Simulation summary

ZrPtAu [I4mm]
functional: r²SCAN
plasma frequency ω_p: 4.56 eV
v_F,rms: 6.44 ×10⁵ m/s
λ × ρ_0: 15.7 ×10⁻¹⁶ Ω m²
min. plasma freq.: 4.34 eV
maximum plasma energy ħω_p: 4.67 eV
product of resistivity and electron mean free path along the most favourable axis: 15.5 ×10⁻¹⁶ Ω m²

Nb2IrPd2 [Immm], 193Ir Mössbauer spectrum
functional: r²SCAN
δ_IS (Ir, rel. to Ir metal): 1.15 mm/s

Ca2Mg3Pt2In [Cm]
functional: r²SCAN
bare intraband plasma frequency ħω_p: 4.24 eV
minimum unscreened plasma energy over polarizations: 2.98 eV
energy of the lowest plasmon mode: 10.02 eV
negative of the ratio of the real to the imaginary part of the permittivity at 633 nm: 0.89
percentage of solar radiation absorbed by an opaque slab: 34 %
luminous transmittance T_lum for a 10 nm thin film: 40 %

K2Cr2US6 [C2/m]
functional: r²SCAN
elastic stiffness C44: 17.2 GPa
elastic stiffness C55: 16.7 GPa
elastic stiffness C66: 31.8 GPa
elastic stiffness C15: -5.7 GPa
elastic stiffness C25: 9.3 GPa
elastic stiffness C35: 1.0 GPa

Ba3RhAg [P21/m]
functional: r²SCAN
interband ε_2 averaged over 800–2500 nm: 19

211 MAX phase Ta2AlC
functional: r²SCAN
σ_abs/V for a small spherical nanoparticle in water at λ = 400–700 nm: 12 μm²/μm³
σ_abs/V for a small spherical nanoparticle in water at λ = 700–1350 nm: 5.9 μm²/μm³

pentaborane(11) [P21/c]
functional: r²SCAN+rVV10
computed E_g^dir: 5.05 eV

TlTcF6 [R-3m]
functional: r²SCAN
dE_g/dP: -28.2 meV/GPa
computed change in band gap per unit volumetric strain: 0.59 eV
computed derivative of the smallest direct gap with respect to ln V: 0.38 eV
volume dependence of the magnetic moment, ∂ln m/∂ln V: -0.17
bulk modulus under hydrostatic loading: 20.8 GPa

Sc2AuAs [Cmcm]
functional: r²SCAN
ρλ figure of merit along the worst transport axis: 109 ×10⁻¹⁶ Ω m²

ZrTi2GaC [P4/mmm]
functional: r²SCAN
interband ε_2 at 0.5 eV: 29
interband ε_2 at 0.75 eV: 21
interband ε_2 at 1 eV: 18
interband ε_2 at 1.25 eV: 16
interband ε_2 at 1.5 eV: 14
interband ε_2 at 2 eV: 18

ordered CaMg0.5Zn0.5 [P4/mmm]
functional: r²SCAN
electric field gradient (EFG) V_zz at calcium nuclei: 0.06 ×10²¹ V/m²
EFG asymmetry parameter η at the Ca site: 0.00
modulus of the calcium nuclear quadrupole coupling e²Qq/h: 0.063 MHz
highest nuclear quadrupole resonance frequency of calcium: 0.013 MHz
electric field gradient (EFG) V_zz at magnesium nuclei: -0.22 ×10²¹ V/m²
EFG asymmetry parameter η at the Mg site: 0.00

Sr2CaTi3O9 [Pm]
functional: r²SCAN
computed bandgap energy: 2.60 eV

La2Zn2O5 [Pnma]
functional: r²SCAN
electron effective mass along b: 0.45 m_0
a-axis electron effective mass: 0.47 m_0
electron effective mass m_e* along the c direction: 0.51 m_0

Sn4AsSe6 [Cc]
functional: r²SCAN+rVV10
plasma frequency ω_p: 0.99 eV
v_F,rms: 1.73 ×10⁵ m/s
λ × ρ_0: 92.8 ×10⁻¹⁶ Ω m²
min. plasma freq.: 0.63 eV
maximum plasma energy ħω_p: 1.27 eV
product of resistivity and electron mean free path along the most favourable axis: 62.7 ×10⁻¹⁶ Ω m²

La2CuAl3 [Fmmm]
functional: r²SCAN
electron occupation of the 5d subshell per lanthanum atom: 2.2
band center ε_5d − E_F of occupied La states: -1.77 eV
electron occupation of the 4f subshell per lanthanum atom: 0.1
band center ε_4f − E_F of occupied La states: -1.32 eV
electron occupation of the 3d subshell per copper atom: 9.7
band center ε_3d − E_F of occupied Cu states: -2.90 eV

SrNi4SbAs2 [P4/mmm]
functional: r²SCAN
electron occupation of the 3d subshell per nickel atom: 8.9
band center ε_3d − E_F of occupied Ni states: -2.03 eV
electron occupation of the 5s subshell per antimony atom: 1.6
band center ε_5s − E_F of occupied Sb states: -10.52 eV
electron occupation of the 5p subshell per antimony atom: 3.7
band center ε_5p − E_F of occupied Sb states: -4.44 eV